First-principles data

r2SCAN meta-GGA run on Ge7Si5 (space group P1), Bi substituting for Ge (next to 3 Ge and 1 Si), 1 in 21 finished: unit-cell parameter a = 5.601 Å, unit cell dimension b = 6.854 Å, unit-cell parameter c = 7.936 Å, average bond length at the dopant site (4 nearest neighbors) = 2.697 Å, ΔV/V (per-atom volumes) = 1.925 %
DFT (PBEsol) run on CoNiGeSi (space group Pmm2) finished: unit-cell parameter a = 2.961 Å, unit cell dimension b = 3.352 Å, unit-cell parameter c = 4.749 Å, mass per unit volume = 7.692 g/cc, mean NN distance = 2.350 Å, shortest nearest-neighbor distance = 2.326 Å
DFT (PBEsol) run on Al6P3As2Sb (space group C2) finished: unit-cell parameter a = 12.64 Å, unit cell dimension b = 5.650 Å, unit-cell parameter c = 7.998 Å
DFT (PBEsol) run on BaSrHfTiO6 (space group P4/nmm) finished: unit-cell parameter a = 5.729 Å, unit-cell parameter c = 8.032 Å, mass per unit volume = 6.894 g/cc, mean NN distance = 2.147 Å, average distance between Hf and its 6 nearest neighbours = 2.048 Å
DFT (PBE) run on Zr2TiSiO8 (space group I-4m2), vanadium dopant on a Zr site (site 1 of 2), 1 in 6 finished: unit-cell parameter a = 6.712 Å, unit-cell parameter c = 6.200 Å, average bond length at the dopant site (8 nearest neighbors) = 2.153 Å, ΔV/V (per-atom volumes) = -2.083 %
r2SCAN meta-GGA run on GaAlAs2 (space group P3m1) finished: unit-cell parameter a = 3.999 Å, unit-cell parameter c = 19.77 Å
r2SCAN meta-GGA run on WMoSi4 (space group P21/m) finished: unit-cell parameter a = 4.517 Å, unit cell dimension b = 4.539 Å, unit-cell parameter c = 7.848 Å
PBE+D3(BJ) run on Cd2Hg2Cl3I5 (space group Pmm2) finished: unit-cell parameter a = 4.308 Å, unit cell dimension b = 4.389 Å, unit-cell parameter c = 22.41 Å
DFT (PBEsol) run on RuAl2 (space group I4/mmm), Ag dopant on a Ru site (Ag_Ru), under -0.5% of biaxial strain in the (001) plane, 1 in 9 finished: unit-cell parameter a = 3.111 Å, unit-cell parameter c = 8.515 Å, average bond length at the dopant site (14 nearest neighbors) = 2.809 Å, ΔV/V (per-atom volumes) = 0.627 %
DFT (PBEsol) run on chalcopyrite copper indium selenide (space group I-42d), Sn dopant on an In site (Sn_In), 1 in 8 finished: unit-cell parameter a = 5.784 Å, unit-cell parameter c = 11.63 Å, average bond length at the dopant site (4 nearest neighbors) = 2.717 Å, ΔV/V (per-atom volumes) = 0.709 %
DFT (PBEsol) run on cobalt disilicide (CoSi2) (space group I4/mmm), Ni dopant on a Si site (Ni_Si), under -0.8% of biaxial strain in the (001) plane, 1 in 16 finished: unit-cell parameter a = 3.727 Å, unit-cell parameter c = 5.359 Å, average bond length at the dopant site (4 nearest neighbors) = 2.302 Å, ΔV/V (per-atom volumes) = -0.141 %
DFT-LDA run on TaWO4 (space group Cmmm), N dopant on an O site (N_O) (next to 1 Ta and 2 W), 25% N (remark: doubtful: the cell's symmetry or starting geometry may have kept it from a lower structure) finished: unit-cell parameter a = 6.867 Å, unit cell dimension b = 6.861 Å, unit-cell parameter c = 2.876 Å, average bond length at the dopant site (3 nearest neighbors) = 1.982 Å, ΔV/V (per-atom volumes) = 1.081 %